Simulation summary

antimony sulfochloride (SbSCl) (Pnma, no. 62); r2SCAN+rVV10 (remark: without LO-TO splitting); highest phonon wavenumber at q = 0 (without LO–TO splitting): 328 cm^-1
Hf₇O₁₀F₈ (P2₁/m, no. 11); DFT-HSE06 (remark: without LO-TO splitting); highest phonon wavenumber at q = 0 (without LO–TO splitting): 887 cm^-1
cubic double perovskite strontium aluminum tantalate; DFT-r2SCAN (remark: without LO-TO splitting); highest phonon wavenumber at q = 0 (without LO–TO splitting): 868 cm^-1
Rb8Hf4AsF21 (P3m1); DFT-r2SCAN (remark: without LO-TO splitting); highest phonon wavenumber at q = 0 (without LO–TO splitting): 586 cm^-1
La₂TeF₄ (R3̄m, no. 166); DFT-r2SCAN (remark: without LO-TO splitting); highest phonon wavenumber at q = 0 (without LO–TO splitting): 341 cm^-1
RbNaTa₂O₆ (Amm2, no. 38); DFT-r2SCAN (remark: without LO-TO splitting); highest phonon wavenumber at q = 0 (without LO–TO splitting): 866 cm^-1
CsYO₂ (P6₃/mmc, no. 194); DFT-r2SCAN (remark: without LO-TO splitting); highest phonon wavenumber at q = 0 (without LO–TO splitting): 499 cm^-1
AcGaO₃ (R3m, no. 160); r2SCAN+rVV10 (remark: without LO-TO splitting); highest phonon wavenumber at q = 0 (without LO–TO splitting): 660 cm^-1
rhombohedral mercury titanate (R3c, no. 161); r2SCAN+D4 (remark: without LO-TO splitting); highest phonon wavenumber at q = 0 (without LO–TO splitting): 774 cm^-1
2H-cadmium(II) iodide; r2SCAN+D4 (remark: without LO-TO splitting); highest phonon wavenumber at q = 0 (without LO–TO splitting): 134 cm^-1
KVBr₆ (C2/c, no. 15); r2SCAN+rVV10 (remark: without LO-TO splitting); highest phonon wavenumber at q = 0 (without LO–TO splitting): 277 cm^-1
ScNb₃WSe₈ (P6₃/mmc, no. 194); DFT-r2SCAN (remark: without LO-TO splitting); highest phonon wavenumber at q = 0 (without LO–TO splitting): 325 cm^-1
Mg₅ScAl₇Si₅N₁₈ (P1, no. 1); DFT-r2SCAN (remark: without LO-TO splitting); highest phonon wavenumber at q = 0 (without LO–TO splitting): 1018 cm^-1
RbLuS2 (R-3m); r2SCAN+rVV10 (remark: without LO-TO splitting); highest phonon wavenumber at q = 0 (without LO–TO splitting): 290 cm^-1
lithium pertechnetate (LiTcO₄) (Fd3̄m, no. 227); DFT-r2SCAN (remark: without LO-TO splitting); highest phonon wavenumber at q = 0 (without LO–TO splitting): 968 cm^-1
Mg2SiTe4 (Pnma); DFT-r2SCAN (remark: without LO-TO splitting); highest phonon wavenumber at q = 0 (without LO–TO splitting): 389 cm^-1